r²SCAN+rVV10 run on Pb3Bi2S6 (lead bismuth sulfide) [C2/m], at 300 K finished: single-grain lattice thermal conductivity κ_l (a axis, 100 nm grain) = 0.82 W/m-K, lattice contribution to the thermal conductivity along b within one grain of size 100 nm = 1.3 W/m-K, κ_L along c in a single 100 nm grain = 0.44 W/m-K